Simulation summary

We ran DD-PBE0 on HSE06 geometries on La on Zr's site next to Ti on Hf's site in HfZrO4 (Pc) (polar orthorhombic phase, Hf and Zr in alternate (001) planes, charge -2, spin 1/2, about C1 symmetry, nucleus: Hf with 7 O at 2.04 to 2.23 Å, 3.49 Å from the atom with the most spin) and found that its spin-up minus spin-down electron count in the atom's Voronoi cell is 0.001 electrons.